DFT results

[PBE+D3] InGaO3 (R3c): calculated smallest direct gap = 1.468 eV [lab value: InGaO3 (β-Ga2O3 type, C2/m): band gap 3.3 eV (approximate)]
[PBEsol] Hf2ZrS6, ultrathin sheet, +0.75% biaxial strain in its plane: mean distance to the nearest neighbour = 2.539 Å, height between the outermost atoms = 2.876 Å, shortest distance from Hf to its first shell of neighbours = 2.536 Å, longest distance from Hf to its first shell of neighbours = 2.541 Å
[LDA+U] CuH4NiO4 (No. 2): net moment = 0.30 μB per atom
[SevenNet-0 (machine-learned potential)] ordered Ga0.75Al0.25As0.5Sb0.5 (No. 8): bulk modulus = 49 GPa